At the DFT (r2SCAN) level, Pd5Au4Sn (Cmmm) shows a magnetic moment of 0.0 μB/atom.
At the rev-vdW-DF2 level, ScInSe3 (Cmc21) shows a magnetic moment of 0.0 μB/atom.
According to r²SCAN+rVV10, LiCdAlF6 (P-6c2) has a magnetic moment of 0.0 μB/atom.
At the r²SCAN+rVV10 level, K2Sc9Te12 (P-31m) shows a magnetic moment of 0.0 μB/atom.
According to r²SCAN+rVV10, Rb4Zr5O12 (R-3) has a magnetic moment of 0.0 μB/atom.
At the DFT (r2SCAN) level, NaSc2Nb4Co (P4/nmm) shows a magnetic moment of 0.0 μB/atom.
According to DFT (r2SCAN), SrLu2Se4 (Pnma) has a magnetic moment of 0.0 μB/atom.
At the DFT (r2SCAN) level, ScCuSb (R3m) shows a magnetic moment of 0.0 μB/atom.